First-principles data

## monoclinic HfO2 [P21/c], S on O's site next to S on O's site, charge -1, spin 1/2, on the O site with 3 Hf at a mean 2.08 Å and the O site with 3 Hf at a mean 2.08 Å, about C1 symmetry, nucleus: S with 4 Hf at 2.43 to 2.89 Å and 4 O at 2.65 to 2.74 Å, part of the defect, 2.45 Å from the atom with the most spin
hybrid DFT (HSE06) results
remark: the sign means little, as η is near 1
quadrupole coupling constant (QCC) eQV_zz/h for sulfur-33: 8.35 MHz
asymmetry of the EFG tensor: 0.92

## wurtzite aluminum nitride, silicon-sulfur pair (Si_{Al}–S_{N}), charge +1, spin 1/2, about Cs symmetry, nucleus: S with 3 Al at 2.23 to 2.27 Å and 1 Si at 2.30 Å, part of the defect, 2.3 Å from the atom with the most spin
r2SCAN on HSE06 geometries results
quadrupole coupling constant (QCC) eQV_zz/h for sulfur-33: -4.29 MHz
∫(ρ↑ − ρ↓) dV over the atom's Voronoi cell: 0.005 electrons

## wurtzite GaN [P63mc], S on N's site next to a vacancy of Ga, charge +1, spin 3/2, about C3v symmetry, nucleus: S with 3 Ga at 2.29 Å, part of the defect, 3.04 Å from the atom with the most spin
r2SCAN on HSE06 geometries results
remark: the ground state is unsure
quadrupole coupling constant (QCC) eQV_zz/h for sulfur-33: -0.66 MHz
∫(ρ↑ − ρ↓) dV over the atom's Voronoi cell: 0.117 electrons